In25Se24 (Cm) by r2SCAN+rVV10 -> ρ_calc 5.49 g/cm3, formation energy ΔEcp relative to the most competing phases 56 meV/atom, cohesive energy 3.26 eV/atom, electronic DOS g(EF) 0.14 per eV per atom
Rb2PrTe2I (P-3m1) by r2SCAN+rVV10 -> ρ_calc 4.58 g/cm3
Sc16Pt7Ge8 (P1) by r2SCAN -> ρ_calc 7.26 g/cm3, formation energy ΔEcp relative to the most competing phases 58 meV/atom, cohesive energy 5.42 eV/atom, electronic DOS g(EF) 0.46 per eV per atom
Pt4BeGe2Si (P21) by PBEsol -> ρ_calc 13.58 g/cm3, formation energy ΔEcp relative to the most competing phases 14 meV/atom, electronic DOS g(EF) 0.27 per eV per atom
Cs2BaSrI6 (P21/c) by r2SCAN -> ρ_calc 3.93 g/cm3, formation energy ΔEcp relative to the most competing phases 22 meV/atom, cohesive energy 3.20 eV/atom
Ag3V(SO4)3 (P-1) by r2SCAN -> ρ_calc 4.54 g/cm3, cohesive energy 4.31 eV/atom
Hf2Zr2C2O2N (R-3m) by r2SCAN -> ρ_calc 9.28 g/cm3, formation energy ΔEcp relative to the most competing phases 119 meV/atom, cohesive energy 7.61 eV/atom, electronic DOS g(EF) 0.13 per eV per atom
Ba4La4Cu4Ti4O23 (P4/mmm) by r2SCAN -> ρ_calc 6.49 g/cm3, cohesive energy 6.05 eV/atom, electronic DOS g(EF) 0.044 per eV per atom
CaNdNiTaO6 (Pc) by r2SCAN+U -> ρ_calc 7.15 g/cm3, formation energy ΔEcp relative to the most competing phases -8 meV/atom
Bi2O2S (Pnnm) by r2SCAN -> ρ_calc 8.87 g/cm3, formation energy ΔEcp relative to the most competing phases -29 meV/atom, cohesive energy 3.68 eV/atom
Fe2Cr3O12 (R-3) by r2SCAN+U+rVV10 -> ρ_calc 3.09 g/cm3
β-As2Te3 (R-3m) by r2SCAN+rVV10 -> ρ_calc 6.24 g/cm3, formation energy ΔEcp relative to the most competing phases 17 meV/atom, cohesive energy 2.72 eV/atom [observed: As2Te3 (C2/m): cohesive energy 2.64 eV per atom (heats of formation); As2Te3 (monoclinic, C2/m): density 6 g/cm³ (single crystal, 293 K)]